DFT results

| crystal | space group | system | theory | result |
|---|---|---|---|---|
| Ta2W4Mo | R-3m | +1.6% uniaxial strain along [0001], other dimensions held | EAM (force field) | lowest zone-center optical phonon frequency (negative if imaginary) 113.7 cm-1 |
| silicon ditelluride | Ibam, No. 72 | -1.5% biaxial strain in the (001) plane | vdW-DF3-opt1 | lowest zone-center optical phonon frequency (negative if imaginary) 52.89 cm-1 |
| S3 Se1 Te2 Zr3 | Cm, No. 8 | +3% biaxial strain in the (001) plane, other dimensions held | rVV10 | lowest zone-center optical phonon frequency (negative if imaginary) 33.24 cm-1 |
| Au1 Mg3 Pt2 | P4/mmm, No. 123 | -0.75% biaxial strain in the (110) plane | PET-OMAD-S (machine-learned potential) | lowest zone-center optical phonon frequency (negative if imaginary) 60.72 cm-1 |
| Cs2 Sn1 Te4 Zn2 | C2/m, No. 12 | - | PET-MAD-S 1.6 (machine-learned potential) | lowest zone-center optical phonon frequency (negative if imaginary) 41.12 cm-1 |
| ordered MgSe0.75Te0.25 | Cm, No. 8 | - | r²SCAN | lowest zone-center optical phonon frequency (negative if imaginary) 50.78 cm-1; mean electronic dielectric constant ε_∞ 4.460; directionally averaged long-wavelength refractive index 2.112 |
| B2 Hf1 O6 Sr1 | R-3c, No. 167 | - | r²SCAN | lowest zone-center optical phonon frequency (negative if imaginary) 48.96 cm-1; mean electronic dielectric constant ε_∞ 3.122; directionally averaged long-wavelength refractive index 1.767; birefringence (n_e − n_o) -0.127 |
| Ba2 Bi3 | Immm, No. 71 | +2% biaxial strain in the (001) plane, other dimensions held | MACE-MPA-0 (machine-learned potential) | lowest zone-center optical phonon frequency (negative if imaginary) 34.70 cm-1 |